## tetragonal Al₃Ga₄Sr₂Zn (space group P4̄m2)
r2SCAN results
ω_p: 4.40 eV
rms band velocity at the Fermi level: 8.68 ×10⁵ m/s
product of resistivity and mean free path: 23.8 ×10⁻¹⁶ Ω m²
lowest Drude plasma frequency: 2.31 eV
largest principal plasma frequency: 5.13 eV
resistivity–mean free path product along the best axis: 18.1 ×10⁻¹⁶ Ω m²

## monoclinic In₂MgSn₆ (space group C2/m)
r2SCAN results
ω_p: 0.89 eV
rms band velocity at the Fermi level: 4.16 ×10⁵ m/s
product of resistivity and mean free path: 286 ×10⁻¹⁶ Ω m²
lowest Drude plasma frequency: 0.78 eV
largest principal plasma frequency: 0.96 eV
resistivity–mean free path product along the best axis: 256 ×10⁻¹⁶ Ω m²

## rhombohedral CaPt₉Y₂ (space group R3̄m)
r2SCAN results
ω_p: 3.67 eV
rms band velocity at the Fermi level: 3.63 ×10⁵ m/s
product of resistivity and mean free path: 14.3 ×10⁻¹⁶ Ω m²
lowest Drude plasma frequency: 2.90 eV
largest principal plasma frequency: 4.00 eV
resistivity–mean free path product along the best axis: 12.5 ×10⁻¹⁶ Ω m²

## La9In2Al (space group P4/mmm)
r2SCAN results
ω_p: 3.34 eV
rms band velocity at the Fermi level: 3.24 ×10⁵ m/s
product of resistivity and mean free path: 15.9 ×10⁻¹⁶ Ω m²
lowest Drude plasma frequency: 3.29 eV
largest principal plasma frequency: 3.36 eV
resistivity–mean free path product along the best axis: 15.6 ×10⁻¹⁶ Ω m²

## orthorhombic RuTi₂Zr (space group Immm)
r2SCAN results
ω_p: 3.81 eV
rms band velocity at the Fermi level: 3.09 ×10⁵ m/s
product of resistivity and mean free path: 11.2 ×10⁻¹⁶ Ω m²
lowest Drude plasma frequency: 3.57 eV
largest principal plasma frequency: 4.25 eV
resistivity–mean free path product along the best axis: 8.81 ×10⁻¹⁶ Ω m²

## Hf6Al6N (space group Fd-3m)
r2SCAN results
ω_p: 2.41 eV
rms band velocity at the Fermi level: 2.83 ×10⁵ m/s
product of resistivity and mean free path: 26.1 ×10⁻¹⁶ Ω m²

## tetragonal Cr₈W (space group I4/mmm)
r2SCAN results
ω_p: 2.76 eV
rms band velocity at the Fermi level: 5.03 ×10⁵ m/s
product of resistivity and mean free path: 33.6 ×10⁻¹⁶ Ω m²
lowest Drude plasma frequency: 2.70 eV
largest principal plasma frequency: 2.89 eV
resistivity–mean free path product along the best axis: 29.7 ×10⁻¹⁶ Ω m²

## CrFe2Rh (space group Pmm2)
r2SCAN results
ω_p: 4.07 eV
rms band velocity at the Fermi level: 2.99 ×10⁵ m/s
product of resistivity and mean free path: 10.5 ×10⁻¹⁶ Ω m²
lowest Drude plasma frequency: 3.33 eV
largest principal plasma frequency: 4.64 eV
resistivity–mean free path product along the best axis: 8.85 ×10⁻¹⁶ Ω m²